At the RPBE on r2SCAN geometries level, amorphous Ta$_{50}$Si$_{20}$N$_{30}$ with one Ta atom replaced by Ge (mean of the per-site values) (remark: not checked against measurements; a learned potential made the glass; only 1 site gave a value; sites were chosen for an easy hop of the host's atom) shows a difference in vacancy-mediated diffusion activation energy from Ta self-diffusion, taken as barrier difference less vacancy binding energy of -1.83 eV. According to PBEsol on r2SCAN geometries, amorphous Ta$_4$N with one Ta atom replaced by Li (mean of the per-site values) (remark: not checked against measurements; a learned potential made the glass; only 1 site gave a value; sites were chosen for an easy hop of the host's atom) has a difference in vacancy-mediated diffusion activation energy from Ta self-diffusion, taken as barrier difference less vacancy binding energy of -1.03 eV.